formula  symmetry  theory  remark  result
ScAsSe$_3$  P2$_1$/m, monoclinic  GLLB-SC  -  hole mass (harmonic mean over directions) 0.414 m_e
Al$_2$In$_2$BiAsSb$_2$  Fmm2, orthorhombic  r²SCAN  -  hole mass (harmonic mean over directions) 0.089 m_e
Pb2HgSn3Se6  C2/m  r²SCAN  doubtful: the gap is so narrow that the bands may be inverted  hole mass (harmonic mean over directions) 0.335 m_e
CuAlTe$_2$ (copper aluminium ditelluride)  Pm, monoclinic  DFT-LDA  -  hole mass (harmonic mean over directions) 0.306 m_e
Br2 I4 Na2 Th1  C2/m  TASK  doubtful  hole mass (harmonic mean over directions) 1.952 m_e
ScInN2  R3m  rSCAN  -  hole mass (harmonic mean over directions) 0.921 m_e
sodium lithium yttrium phosphide (NaLi$_2$YP$_2$)  P$\bar{3}$m1, trigonal  r²SCAN  -  hole mass (harmonic mean over directions) 0.332 m_e
Ca$_6$Se$_3$S$_2$  C2/m, monoclinic  mTASK  doubtful  hole mass (harmonic mean over directions) 2.383 m_e
ZnGa$_2$Se$_2$Te$_2$  P1, triclinic  GGA-PBEsol  -  hole mass (harmonic mean over directions) 0.226 m_e; shear modulus (Hill average) 23.05 GPa; Young's modulus (Hill average) 57.44 GPa; highest zone-centre vibration of the computed cell 237.2 cm⁻¹; Poisson's ratio (Hill average) 0.246; longitudinal speed of sound in a polycrystal 3.522 km/s
Ba2BO3Br  P-3m1  GGA-PBEsol  -  hole mass (harmonic mean over directions) 1.636 m_e; shear modulus (Hill average) 21.57 GPa; Young's modulus (Hill average) 56.45 GPa; elastic constant C11 103.7 GPa; elastic constant C12 45.59 GPa; elastic constant C13 25.22 GPa
potassium zirconium hydride (K$_2$ZrH$_6$)  P$\bar{6}$2m, hexagonal  MS2  -  hole mass (harmonic mean over directions) 2.549 m_e
Ag$_2$B$_2$STe$_2$Se  C2, monoclinic  v2-sregTM  -  hole mass (harmonic mean over directions) 0.446 m_e